At the rev-vdW-DF2 level, the surface reaction CH2CHO(ads) + O(ads) → CH2CO(ads) + OH(ads) on Mo(110) (remark: this method missed its lab check) shows an E_act vs. separately adsorbed reactants of 1.61 eV.
At the optB88-vdW//rev-vdW-DF2 level, Zn(C2H5) + H → Zn + C2H6 (all species adsorbed on Ru(0001)) (remark: the same calculation in rev-vdW-DF2 missed its lab check) shows an E_act vs. separately adsorbed reactants of 1.35 eV.